DFT results

compound, space group, case, functional, remark, result
a Si vacancy with added 2 H near the interface of Si4O5N2 on Si(001), -, 1.0 Å into the Si from interface 1, HSE06, one site in one model, net spin magnetic moment in charge state -2 0.00 μB
ferroelectric NbLiO₃, R3c, substitutional Sc on the Nb site (Sc(Nb)), r2SCAN with HSE06 band edges, less sure for a partly filled d or f shell; the host's gap is unsure, ε(+1/+2) − E_v 1.05 eV; E_c − ε(+1/+2) 3.98 eV
amorphous In-Ga-Zn-O (In:Ga:Zn = 1:3:2), -, "O atom (bonded to 2 Ga and 1 Zn; 2.66 Å from the defect) at an O vacancy (charge +2; the missing O was bonded to 1 In and 2 Ga; nearest metals In at 2.2 Å, Ga at 2.4 Å, Ga at 2.8 Å, Ga at 2.9 Å and Zn at 3.0 Å)", HSE06 on r2SCAN geometries, such values missed their lab check; a learned potential made the glass, ¹⁷O quadrupole coupling C_Q (eQV_zz/h) 3.88 MHz
Y_Ru substitutional defect in amorphous Ru₅₀Zr₅₀, -, "mean across local environments, one per site", PBEsol on r2SCAN geometries, the same calculation in r2SCAN missed its lab check; a learned potential made the glass; some hops differ from the host atom's; only 1 site gave a value; sites were chosen for an easy hop of the host's atom, excess activation energy of vacancy-mediated hopping over Ru's own (hop barrier difference less vacancy binding) -1.00 eV
4H-SiC, -, "substitutional Co on the Si site (Co(Si)), 4H polytype, charge +1, on the Si site with 4 C at 1.89 to 1.90 Å, atom: C with 1 Co at 1.88 Å and 3 Si at 1.91 Å, 1.9 Å from the defect", r2SCAN, -, ground-state partial charge on carbon from Bader analysis -2.11 e; Bader charge difference Δq of C (defective minus pristine crystal) 0.62 e
α-cristobalite SiO₂(101) surface with 4.9 single silanol groups per nm², -, "O atom (in GeH3O3; bonded to H and O; accepting an H bond from O, donating an H bond to O) of the adsorbed product of the step O-GeH3* + O3 → O-GeH2(OOOH)* (earlier: Ge2H6 binds at O-H and loses GeH3 as GeH4; GeH3 = germyl), adsorbed at a surface density of 0.61 × 10¹⁴ per cm²", r2SCAN ΔSCF on r2SCAN+rVV10 geometries, not checked against measurements; the product may have lower forms, O 1s core-electron binding energy shift (ΔCEBE) relative to O bound to O in an isolated O₃ molecule -2.27 eV; O 1s BE shift due to initial-state effects (reference: O attached to one O in an isolated O₃ molecule) -1.01 eV; final-state relaxation contribution to the O 1s chemical shift referenced to O bonded to O in the free O₃ molecule -1.26 eV
amorphous In₂O₃, -, "O atom (bonded to 3 In; 3.49 Å from the defect) at interstitial H (charge +1; as a hydroxyl; nearest metals In at 2.7 Å, In at 2.7 Å, In at 2.7 Å, In at 3.2 Å and In at 3.8 Å)", HSE06 on r2SCAN geometries, such values missed their lab check; a learned potential made the glass; the structure isn't a minimum in HSE06, ¹⁷O quadrupole coupling C_Q (eQV_zz/h) 6.67 MHz
an extra Rh atom in amorphous TiO2, -, Fermi level at mid-gap, PBEsol on r2SCAN geometries, not checked against measurements; a learned potential made the glass, thermodynamically stable charge state 3 e
"zinc- and zirconium-codoped wurtzite AlN, with 16.7% and 16.7% of cation sites occupied, respectively", -, "(0001) layer, -3% biaxial strain, one quasi-random Al₃₂Zn₈Zr₈N₄₈ structure, lowest polarization-inversion path found with no constraint on the path, 48 formula units", LDA, not checked against measurements, barrier height for polarization switching 64.4 meV per formula unit
amorphous Ga-Zn-O with Ga:Zn = 5:1, -, "O atom (bonded to 3 Ga; 2.93 Å from the defect) at an O vacancy holding one H (charge +1; as H on metal; the missing O was bonded to 3 Ga; nearest metals Ga at 1.7 Å, Ga at 2.3 Å, Ga at 2.5 Å, Ga at 2.9 Å and Ga at 3.3 Å)", r2SCAN, "not checked against measurements; a learned potential made the glass; without the cell's charged background, about 0.2 eV higher per unit of positive charge; with the core hole its sign may differ", "O 1s binding energy shift in the initial-state approximation, relative to the O mean in the pristine film -0.75 eV; O 1s BE shift (initial state only, same atom, defective minus pristine) -0.04 eV"
Al₃Ti, I4/mmm, "Cd diffusing by the vacancy mechanism, on the Al sublattice, in a pair with one Al vacancy", optB86b-vdW on r2SCAN geometries, the same calculation in r2SCAN missed its lab check; an upper bound, activation energy for diffusion with a frozen-in vacancy concentration 0.62 eV
Ga on Ni's site in amorphous Ni50Ta50, -, mean over sites, PBEsol on r2SCAN geometries, not checked against measurements; a learned potential made the glass; only 2 sites gave a value, substitutional formation energy referenced to bulk Ga and bulk Ni 0.03 eV